Simulation summary

BiF₆K in P4₂/mcm; HSE; calculated band gap: 5.36 eV